Q: What does r2SCAN give for a neutral O vacancy defect (VO) in HfTeO<sub>5</sub> (C2/c) (under oxygen-rich conditions)?
A: The formation energy E<sub>f</sub> is 2.4 eV.

Task: estimate the r2SCAN result for a neutral N vacancy defect (VN) in Sc<sub>3</sub>Ti<sub>5</sub>N<sub>8</sub> (R-3m) (under nitrogen-rich conditions).
Answer: formation energy E<sub>f</sub> 3.5 eV

Task: estimate the r2SCAN result for a neutral Bi vacancy in kyawthuite (BiSbO4) (C2/c) (Bi-rich).
Answer: formation energy E<sub>f</sub> 7.4 eV

Q: What does r2SCAN give for a neutral O vacancy defect (VO) in SnIrO<sub>4</sub> (Cmmm) (under oxygen-rich conditions)?
A: The formation energy E<sub>f</sub> is 3.6 eV.

Task: estimate the r2SCAN result for a neutral O vacancy defect (VO) in Ga<sub>2</sub>Ti<sub>7</sub>O<sub>6</sub> (C2/m) (under oxygen-rich conditions).
Answer: formation energy E<sub>f</sub> 5.7 eV

Task: estimate the r2SCAN result for a neutral O vacancy defect (VO) in BaZn<sub>2</sub>O<sub>3</sub> (Cmc2<sub>1</sub>) (under oxygen-rich conditions).
Answer: formation energy E<sub>f</sub> 4.2 eV

Q: What does r2SCAN give for a neutral N vacancy defect (VN) in Al<sub>8</sub>C<sub>3</sub>N<sub>4</sub> (R-3m) (under nitrogen-rich conditions)?
A: The formation energy E<sub>f</sub> is 4.4 eV.

Q: What does r2SCAN+rVV10 give for a neutral Si vacancy defect (VSi) in SiPN<sub>3</sub> (P2<sub>1</sub>) (under silicon-rich conditions)?
A: The formation energy E<sub>f</sub> is 9.4 eV.